Formula, System, Theory, Remark, Result
outward diffusion of O at the TiN(100) surface, "least strongly bound atom of the O adlayer (5.6 nm⁻², 4 per cell), from its lowest-energy site within 2.15 Å below the surface to its lowest-energy adsorption site, other adatoms remaining on the surface", r2SCAN+rVV10 on rescaled rev-vdW-DF2 geometries, not checked against measurements; a host atom moved far off its site; a lower route may have been missed, "E_a (overall, without ZPE) 0.35 eV"
near-surface H diffusion into the Si-terminated Mo3Si(110) slab, "H coverage 10.3 nm⁻² (7 per cell), least strongly bound atom, lowest-energy subsurface site at depth ≤ 2.15 Å → lowest-energy site at depth 2.15–4.3 Å, others stay on the surface", rev-vdW-DF2, not checked against measurements, "E_a (overall, without ZPE) 0.79 eV; ZPE-corrected barrier minus uncorrected barrier -0.02 eV; ν_0(300 °C) 1.1e+13 s⁻¹"